crystal & system & functional & remark & s-projected atomic spin population (PAW sphere) [electrons] & l = 1 projected spin population in the atom's PAW augmentation sphere [electrons] \\
\hline
a-InGaZnO4 at a low density of 5.24 g/cm³ & O atom (neighbours Ga at 1.82 Å (which has 4 O), Zn at 1.99 Å (3 O), In at 2.11 Å (5 O); 3.1 Å from the defect) at an O vacancy with one H 2.5 Å away (charge 0; as H on metal; the missing O was bonded to 1 Ga and 2 Zn; the metals nearest to the vacant site are Ga at 1.7 Å, Zn at 1.8 Å, Zn at 2.2 Å, Ga at 3.5 Å and Zn at 3.6 Å) & LAK on r²SCAN geometries & a learned potential made the glass; this form is never the stable one in HSE06 & 0.005 & 0.048 \\